Calculated properties

formula, case, theory, remark, log10 k_eff (s⁻¹) per molecule at 100 Pa co-reactant pressure and 200 °C, log10 k_eff (s⁻¹) per molecule at 100 Pa co-reactant pressure and 300 °C, log10 k_eff (s⁻¹) per molecule at 100 Pa co-reactant pressure and 400 °C
gas-phase reaction Zn(OMe)2 + NH3 → Zn(NH2)(OMe) + MeOH, -, transition-state theory on ωB97M(2)//PBE0-D3(BJ), not checked against measurements; the saddle lies below the separated products; the reactants first form a complex; the barrier from the reactants' complex may be much higher, 3.1, 3.0, 3.0
gas-phase reaction Fe(Me-amd)3 + H2O → Fe(OH)(Me-amd)2 + HMe-amd, "Me-amd: N,N'-dimethylacetamidinato", transition-state theory on ωB97M-V//PBE0-D3(BJ), not checked against measurements; the saddle lies below the separated products; a ground state's spin is unsure; the barrier from the reactants' complex may be much higher, -0.2, 0.0, 0.2
gas-phase reaction TiBr4 + H2S → TiBr3(SH) + HBr, -, transition-state theory on CCSD(T)//PBE0-D3(BJ), not checked against measurements; the barrier from the reactants' complex may be much higher, -7.2, -5.3, -4.0
gas-phase reaction VOCl3 + HF → VOFCl2 + HCl, -, transition-state theory on ωB97M(2)//PBE0-D3(BJ), not checked against measurements; the barrier from the reactants' complex may be much higher, -2.2, -1.2, -0.6
the gas-phase reaction ZrCp2Me2 + H2O → ZrCpMe2(OH) + CpH, -, transition-state theory on CCSD(T)//PBE0-D3(BJ), not checked against measurements; the barrier from the reactants' complex may be much higher, -9.3, -7.2, -5.7
the gas-phase reaction RuF3 + SiH4 → RuHF2 + SiH3F, -, transition-state theory on ωB97M-V//PBE0-D3(BJ), not checked against measurements; the reactants first form a complex; oxidative addition wasn't searched, 6.5, 5.9, 5.5
gas-phase reaction PdCp(allyl) + H2 → PdCpH + propene, -, transition-state theory on ωB97M-V//PBE0-D3(BJ), not checked against measurements; oxidative addition wasn't searched, -10.4, -7.8, -6.0
gas-phase reaction Ge(OMe)4 + NH3 → Ge(NH2)(OMe)3 + MeOH, -, transition-state theory on r²SCAN-D4//PBE0-D3(BJ), not checked against measurements; the barrier from the reactants' complex may be much higher, -4.3, -3.1, -2.3
the gas-phase reaction Ru(EtCp)Me(CO)2 + NH3 → RuMe(NH2)(CO)2 + EtCpH, -, transition-state theory on CCSD(T)//PBE0-D3(BJ), not checked against measurements; the saddle lies below the separated products; the barrier from the reactants' complex may be much higher, -16.6, -13.4, -11.1
gas-phase reaction Al(tBu)3 + HF → Al(tBu)2F + isobutane, -, transition-state theory on CCSD(T)//PBE0-D3(BJ), not checked against measurements; the reactants first form a complex; the barrier from the reactants' complex may be much higher, 5.0, 4.6, 4.3
gas-phase reaction As(NMe2)3 + H2O → As(NMe2)2(OH) + HNMe2, -, transition-state theory on ωB97M-V//PBE0-D3(BJ), not checked against measurements; the barrier from the reactants' complex may be much higher, -6.2, -4.7, -3.6
gas-phase reaction WCl6 + H2 → WHCl5 + HCl, -, transition-state theory on r²SCAN-D4//PBE0-D3(BJ), not checked against measurements, -10.4, -7.8, -5.9
gas-phase reaction SiHMe(OEt)2 + H2O → SiMe(OH)(OEt)2 + H2, -, transition-state theory on PBE0-D3(BJ), not checked against measurements; the barrier from the reactants' complex may be much higher, -11.9, -9.5, -7.8
gas-phase reaction Pt(MeCp)Me3 + NH3 → PtMe3(NH2) + MeCpH, -, transition-state theory on CCSD(T)//PBE0-D3(BJ), not checked against measurements; the saddle lies below the separated products; the barrier from the reactants' complex may be much higher, -11.7, -9.3, -7.6
the gas-phase reaction MoO2F2 + SiH4 → MoO2HF + SiH3F, -, transition-state theory on CCSD(T)//PBE0-D3(BJ), not checked against measurements, -4.0, -2.8, -2.0
the gas-phase reaction MgCp2 + HF → MgCpF + CpH, -, transition-state theory on ωB97M(2)//PBE0-D3(BJ), not checked against measurements; the reactants first form a complex; the barrier from the reactants' complex may be much higher, 5.3, 5.0, 4.8